We ran transition-state theory on r2SCAN+rVV10 on the reaction [C2H3O2]* + WF6 → F* + [C2H3O2]WF5 at a full inhibitor layer of acetic acid (bound by AcOH + NH2* → C2H3O2* + NH3; 4.3 per nm²) on amorphous Si<sub>3</sub>N<sub>4</sub>, surface groups: 4.3 NH<sub>2</sub>/nm² + 4.3 NH/nm² (at a gas pressure of 10 Pa, in a 1.16 nm² simulation cell) (remark: not checked against measurements; a higher saddle may lie on the way; from a constrained structure, not a true saddle; its edge-sharing tetrahedra may be unusually reactive; one patch of a glass that a learned potential made; the slab has a lower form; with estimated vibrations) and found that its log10 of the forward prefactor in s⁻¹ at 400 °C, with the adsorbed state as the initial state is 11.4 and its log10 of the forward rate constant from the adsorbed state (s⁻¹) at 400 °C is 1.5.
We ran transition-state theory on r2SCAN+rVV10 on the reaction Hf(NMe2)4 → Hf(NMe2)3* + NMe2* (Hf(NMe2)4 = tetrakis(dimethylamido)hafnium) at a full inhibitor layer of 1-hexyne (bound by BuCCH → C6H9* + ½ H2; 5.4 per nm²), less one molecule per cell, on clean W(110) surface (at a gas pressure of 10 Pa, in a 1.48 nm² simulation cell) (remark: not checked against measurements; from a constrained structure, not a true saddle; with estimated vibrations) and found that its log10 of the forward prefactor in s⁻¹ at 250 °C, with the adsorbed state as the initial state is 8.2 and its log10 of the forward rate constant from the adsorbed state (s⁻¹) at 250 °C is -33.3.
When the reaction Ru(acac)2(CO)2 → Ru(acac)2(CO)* + CO (Ru(acac)2(CO)2 = bis(acetylacetonato)dicarbonylruthenium) at a full inhibitor layer of bis(dimethylamino)dimethylsilane (bound by SiMe2(NMe2)2 + H* → SiC4H12N* + C2H7N; 2.1 per nm²) on amorphous SiO<sub>2</sub> surface bearing 4.1 OH groups per nm² (at a gas pressure of 10 Pa, in a 1.45 nm² simulation cell) is calculated with transition-state theory on r2SCAN+rVV10 (remark: not checked against measurements; one patch of a glass that a learned potential made; the slab has a lower form; with estimated vibrations), the log10 of the forward prefactor in s⁻¹ at 250 °C, with the adsorbed state as the initial state is 11.0 and the log10 of the forward rate constant from the adsorbed state (s⁻¹) at 250 °C is -11.6.
When the reaction HfCp(NMe2)3 → Hf(C5H5)(NMe2)2* + NMe2* (HfCp(NMe2)3 = (cyclopentadienyl)tris(dimethylamido)hafnium) at a full inhibitor layer of 2,2,6,6-tetramethyl-3,5-heptanedione (enol) (bound by Hthd → C11H19O2* + ½ H2; 1.9 per nm²) on clean Ru(0001) surface (at a gas pressure of 10 Pa, in a 1.57 nm² simulation cell) is calculated with transition-state theory on r2SCAN+rVV10 (remark: not checked against measurements; from a constrained structure, not a true saddle; the inhibitors move aside, over an unknown barrier; with estimated vibrations), the log10 of the forward prefactor in s⁻¹ at 250 °C, with the adsorbed state as the initial state is 8.4 and the log10 of the forward rate constant from the adsorbed state (s⁻¹) at 250 °C is -33.3.
We ran transition-state theory on r2SCAN+rVV10 on the reaction RuO4 → RuO4* (between the inhibitors) at a full inhibitor layer of benzotriazole (bound by benzotriazole → C6H4N3* + ½ H2; 5.0 per nm²) on clean TiN(100) surface (at a gas pressure of 10 Pa, in a 1.78 nm² simulation cell) (remark: not checked against measurements; from a constrained structure, not a true saddle; the adsorbed precursor is ionized, so this holds only at about one per cell; the top may be a constrained point on the way into the layer; with estimated vibrations) and found that its log10 of the forward prefactor in s⁻¹ at 250 °C, with the adsorbed state as the initial state is 12.1 and its log10 of the forward rate constant from the adsorbed state (s⁻¹) at 250 °C is -15.4.
When the reaction O-H* + HfCp(OMe)3 → O-Hf(OMe)3* + CpH (HfCp(OMe)3 = (cyclopentadienyl)trimethoxohafnium) on amorphous HfO<sub>2</sub> surface bearing 6.7 OH groups per nm² (at a gas pressure of 10 Pa, in a 1.19 nm² simulation cell) is calculated with transition-state theory on r2SCAN+rVV10 (remark: this method missed its lab check on sticking probabilities; one patch of a glass that a learned potential made; with estimated vibrations), the log10 of the forward prefactor in s⁻¹ at 250 °C, with the adsorbed state as the initial state is 13.7 and the log10 of the forward rate constant from the adsorbed state (s⁻¹) at 250 °C is 2.6.
When the reaction MoCl5 → MoCl4* + Cl* at a full inhibitor layer of butylsilane (bound by SiH3(nBu) + H* → SiC4H11* + H2; 2.7 per nm²) on amorphous Al<sub>2</sub>O<sub>3</sub> surface bearing 7.2 OH groups per nm² (at a gas pressure of 10 Pa, in a 1.11 nm² simulation cell) is calculated with transition-state theory on r2SCAN+rVV10 (remark: not checked against measurements; an unconfirmed saddle; one patch of a glass that a learned potential made; the slab has a lower form; with estimated vibrations), the log10 of the forward prefactor in s⁻¹ at 400 °C, with the adsorbed state as the initial state is 12.4 and the log10 of the forward rate constant from the adsorbed state (s⁻¹) at 400 °C is 4.2.